First-principles data

gas-phase ion-pair formation e⁻ + HfMe(OMe) → Hf(OMe)⁺ + CH3⁻ + e⁻ | r2SCAN-D4//ωB97X-D3(BJ) (remark: not checked against measurements) | minimum energy thermochemically required for the reaction at 0 K 8.87 eV
Al substituting for Ir at the Σ3 (112)[1-10] symmetric tilt grain boundary in CsCl-type IrAl, one antisite atom per 0.88 nm² | r²SCAN (remark: not checked against measurements) | min E_seg vs. substitutional solute in bulk IrAl (E_seg < 0: segregation favored) -1.13 eV
clean Cu(111) surface, Si atom (in ClSi; bonded to Cl, and to 3 Cu of the surface) of reacted SiCl2 (split into ClSi (on Cu) and Cl (on Cu)), coverage = 1.14/nm2 | RPBE ΔSCF on r2SCAN+rVV10 geometries (remark: its lab check passed, but had no case like this; other products may be lower) | Si 2p3/2 binding energy (referenced to the Fermi level, calibrated to one measured line) 99.68 eV
methylated a-SiO2 (SiOCH model) with 2.8 Si-CH3 and 1.4 OH per nm², aniline adsorbed, A = 1.45 nm² per cell | optB88-vdW//r2SCAN+rVV10 (remark: not checked against measurements; one patch of a glass that a learned potential made; the slab may have a lower form) | molecular E_ads, negative for exothermic adsorption -1.13 eV
interstitial O at the Σ11 (113)[1-10] symmetric tilt grain boundary in L12 Al3Sc, areal solute density 0.9 atoms/nm² | r²SCAN | nearest-neighbor O-Al distance (shortest) 1.83 Å | nearest-neighbor O-Sc distance (shortest) 2.12 Å | Bader charge q_B of the O impurity -1.75 e | extra boundary-normal displacement of the grains compared with the clean boundary (positive = expansion) 0.05 Å
InGaZnO4 in the amorphous phase, Zn atom (bonded to 5 O; 3.81 Å from the defect) at an O vacancy (charge +2; the missing O was bonded to 1 Ga and 2 Zn; nearest metals Zn at 2.0 Å, Zn at 2.0 Å, Ga at 2.6 Å, Ga at 2.9 Å and In at 3.7 Å) | r²SCAN (remark: not checked against measurements; a learned potential made the glass; includes a lasting rearrangement of the glass; without the cell's charged background, about 0.2 eV higher per unit of positive charge; with the core hole its sign may differ) | Zn 1s binding energy shift without final-state effects, relative to the Zn average in the defect-free film 0.01 eV | defect-induced initial-state shift in the Zn 1s binding energy of the same atom 0.03 eV
the gas-phase dissociative electron attachment e⁻ + PtBr(CO) → Pt(CO)⁻ + Br | PBE0-D3(BJ)//ωB97X-D3(BJ) (remark: not checked against measurements) | minimum energy thermochemically required for the reaction at 0 K 1.59 eV
regular Si-Si bond with added 2 H near the interface of nitrided SiO2 on Si(001), at a depth of 1.2 Å in the Si from interface 1 | HSE06 (remark: one site in one model; not checked against measurements) | total detachment energy of 2 H to free atoms at unchanged charge state 0 4.72 eV | binding energy (positive if bound) relative to 2 free H atoms (Fermi level at the VBM of Si) 4.72 eV | binding energy (positive if bound) relative to 2 free H atoms (Fermi level at mid-gap of Si) 4.72 eV | binding energy (positive if bound) relative to 2 free H atoms (Fermi level at the CBM of Si) 4.72 eV
clean W(110) surface, O atom (in CO; bonded to C, and to W of the surface) of reacted CO2 (split into CO (on W) and O (on W)), coverage = 0.88/nm2 | r2SCAN ΔSCF on r2SCAN+rVV10 geometries (remark: its lab check passed, but had no case like this; other products may be lower) | O 1s binding energy (referenced to the Fermi level, calibrated to one measured line) 531.04 eV
gas-phase dissociation GeMe3(tBu) → GeMe2(tBu) + CH3 | B2GP-PLYP-D3(BJ)//ωB97X-D3(BJ) (remark: not checked against measurements) | D_0 3.39 eV
clean monoclinic ZrO2(-111), ordered monolayer of the phosphonic acid C6H7O3P (R-PO(OH)2 → RPO3H* + H*, R = phenyl, H* on a surface anion) | r2SCAN+rVV10 on rev-vdW-DF2 geometries (remark: not checked against measurements; a small difference, which magnifies errors; at one density or more, protons moved, so the layer isn't quite the equation's product) | ΔE_rxn per additional molecule for a coverage change from 2.25 to 4.51 nm⁻² (exothermic if negative) -2.2 eV
bare Co(0001), Cl atom (in ClMoO2; bonded to Mo, and to Co of the surface) of reacted MoO2Cl2 (split into ClMoO2 (on Co) and Cl (on Co)), coverage 1.19 per nm² | RPBE ΔSCF on r2SCAN+rVV10 geometries (remark: not checked against measurements; other products may be lower) | Cl 2p3/2 binding energy shift relative to Cl bonded to Mo in gas-phase MoO2Cl2 (work function of the adsorbate-free surface added) -2.83 eV
adsorbed MoOI2 on Mo(321) | rev-vdW-DF2 (remark: this method missed its lab check; a bond is so stretched that an adsorbate may be little more than its pieces; some starts fell apart, so it may be short-lived) | ΔE_ads (negative for stable adsorption) -7.45 eV | formation energy relative to Mo(s), HI(g), H2O(g) and H2(g) -6.50 eV
Ca/Hf co-substituted wurtzite AlN with cation-site fractions of 8.33% Ca and 8.33% Hf, (0001) film, -2% epitaxial strain, one Al40Ca4Hf4N48 SQS supercell | LDA (remark: not checked against measurements) | ε_⊥^S (static, E ⊥ c) 8.89 | static dielectric constant parallel to c at constant strain, ε_∥^S 10.91
gas-phase oxidative addition of H2O to Mo(CO)5 to form MoH(OH)(CO)5 | r2SCAN-D4//ωB97X-D3(BJ) (remark: the same calculation in ωB97M-V missed its lab check on activation energies) | enthalpy of the singlet transition state relative to the separated reactants at 298 K 94.2 kJ/mol
gas-phase dissociative attachment (e + MoCl(CO)2 → CO + MoCl(CO)⁻) | PBE0-D3(BJ)//ωB97X-D3(BJ) (remark: not checked against measurements; a ground state's spin is unsure) | minimum energy thermochemically required for the reaction at 0 K 0.00 eV